Simulation summary

According to HSE06, post-aragonite calcium carbonate (at 8 GPa) has a calculated bandgap of 6.33 eV.
At the r2SCAN+D3(BJ) level, elemental selenium (Se) (space group No. 15) shows a distance from selenium to the closest atom in its first coordination shell of 2.337 Å and a maximum first-shell Se–neighbour separation r_max of 2.367 Å.
According to PBEsol+DMFT, Al7Co2Mn2 (space group No. 12) has a max. long-lived d moment (PM state) of 1.634 Bohr magnetons and a highest instantaneous on-site magnetic moment of the d electrons of 2.428 Bohr magnetons.
At the r2SCAN level, wolframite-type InVO4 (space group P2/c) (+1.6% biaxial strain in the (001) plane) shows a maximum first-shell O–neighbour separation r_max of 2.347 Å and a strain perpendicular to the (001) plane of -1.342 %.
According to r2SCAN, Ti2ZrMoO8 (space group No. 89) (at 3 GPa) has an a-axis lattice constant of 4.982 Å, a c-axis lattice parameter of 4.865 Å, a crystal density of 5.650 g/cm3, an avg. NN distance r_NN of 1.932 Å, a distance from oxygen to the closest atom in its first coordination shell of 1.887 Å and a maximum first-shell O–neighbour separation r_max of 1.887 Å.
According to r2SCAN, ZnCuAl4O8 (space group F-43m) has an atomic volume of 9.4 A^3/atom.
According to HSE06, Sr2CaMgCl8 (space group Cmmm) (+1% biaxial strain in the (100) plane) has a maximum first-shell Cl–neighbour separation r_max of 2.950 Å and a strain perpendicular to the (100) plane of -0.554 %.
According to r2SCAN, AgMoZr2 (space group No. 123) has an atomic volume of 19.5 A^3/atom.
According to PBEsol, ZnIrCrTi (space group No. 216) (-3% uniaxial strain along [001]) has an orbital contribution to the magnetic moment of the most magnetic element of 0.039 Bohr magnetons, an energy difference ΔE with respect to the unstrained lattice of 6.470 meV per atom and a uniaxial stress (+ tensile, − compressive) of -5.109 GPa.
According to r2SCAN+SOC, NiPd2 (space group No. 164) has a density of states N(E) averaged over approximately E_F ± 0.2 eV of 0.838 states/eV per atom, a maximum site-projected spin moment of 1.109 Bohr magnetons and a highest atom-resolved orbital moment m_L in absolute value of 0.070 Bohr magnetons.
At the PBEsol level, Pb3BaO4 (space group No. 190) shows a Debye characteristic temperature from elastic data of 171.1 K.
At the rev-vdW-DF2 level, Cu2As2O2SSe (space group P4mm) shows an atomic volume of 14.3 A^3/atom.